Compound & System & Theory & Remark & Result \\
\hline
solid Ga(C5H6ClO2)3 (C5H6ClO2 has SMILES CC(=O)C(Cl)=C(C)[O-]) & molecular solid, C2/c, 2 f.u. per primitive cell, assumed isostructural with the aluminum analogue & r2SCAN+rVV10//rev-vdW-DF2 & the same calculation in rev-vdW-DF2 missed its lab check on differences between like compounds & static sublimation energy (no vibrations) 157.6 kJ/mol; sublimation enthalpy at 298 K (estimated as the static energy minus 2RT) 152.6 kJ/mol \\
solid Zn(tmeda)ICl & crystal of discrete molecules packed in C2/c, 4 f.u. in the primitive cell & PBE0-D4//rev-vdW-DF2 & the same calculation in rev-vdW-DF2 missed its lab check on differences between like compounds & static sublimation energy (no vibrations) 125.1 kJ/mol; sublimation enthalpy at 298 K (estimated as the static energy minus 2RT) 120.1 kJ/mol; D4 dispersion part of the static sublimation energy 83.8 kJ/mol \\
the sublimation Mn2(C4H14NSi2)4(s) → Mn2(C4H14NSi2)4(g) (C4H14NSi2 has SMILES C[SiH](C)[N-][SiH](C)C) & molecular crystal, space group P-1, 1 formula unit per primitive cell & r2SCAN-D4//rev-vdW-DF2 & the same calculation in rev-vdW-DF2 missed its lab check on differences between like compounds; the crystal's bond lengths may be wrong, to judge by measurements & static sublimation energy (no vibrations) 151.2 kJ/mol; sublimation enthalpy at 298 K (estimated as the static energy minus 2RT) 146.3 kJ/mol; D4 dispersion part of the static sublimation energy 112.7 kJ/mol \\
sublimation 1/2 Al2(C6H12NO)2(Me)4(s) → AlC8H18NO(g) (C6H12NO has SMILES CC([O-])=NC(C)(C)C) & molecular crystal, space group C2 & PBE0-D4//rev-vdW-DF2 & the same calculation in rev-vdW-DF2 missed its lab check on differences between like compounds & static sublimation energy (no vibrations) 92.7 kJ/mol; sublimation enthalpy at 298 K 87.7 kJ/mol \\
sublimation 1/2 Ta2(NEt2)4Cl6(s) → TaC8Cl3H20N2(g) & crystal of discrete molecules packed in P$\bar{1}$, 2 f.u. in the primitive cell & r2SCAN+rVV10//rev-vdW-DF2 & the same calculation in rev-vdW-DF2 missed its lab check on differences between like compounds & static sublimation energy (no vibrations) 132.7 kJ/mol; sublimation enthalpy at 298 K (estimated as the static energy minus 2RT) 127.7 kJ/mol \\
solid W(C6H9N2O)2O2 (C6H9N2O has SMILES CC(C)([O-])n1cccn1) & molecular crystal, space group Cc, 2 formula units per primitive cell, hypothetical packing copied from the Mo analogue & PBE0-D4//rev-vdW-DF2 & the same calculation in rev-vdW-DF2 missed its lab check on differences between like compounds & static sublimation energy (no vibrations) 158.7 kJ/mol; sublimation enthalpy at 298 K (estimated as the static energy minus 2RT) 153.8 kJ/mol; D4 dispersion part of the static sublimation energy 120.7 kJ/mol \\
sublimation 1/2 Al2(C2H7N2)2(Me)4(s) → AlC4H13N2(g) (C2H7N2 has SMILES CN(C)[NH-]) & molecular crystal, SG P$\bar{1}$, 1 f.u./primitive cell, hypothetical structure modeled on the Ga analog & rev-vdW-DF2 & this method missed its lab check on differences between like compounds; this functional's sublimation energies depend on the pseudopotentials & static sublimation energy (no vibrations) 157.3 kJ/mol; sublimation enthalpy at 298 K 149.8 kJ/mol \\
sublimation Al(tmeda)H3(s) → Al(tmeda)H3(g) & one-dimensional polymer, space group P21/c, primitive-cell Z = 4 & PBE0-D4//rev-vdW-DF2 & the same calculation in rev-vdW-DF2 missed its lab check on differences between like compounds & static sublimation energy (no vibrations) 109.8 kJ/mol; sublimation enthalpy at 298 K 102.6 kJ/mol; D4 dispersion part of the static sublimation energy 67.8 kJ/mol \\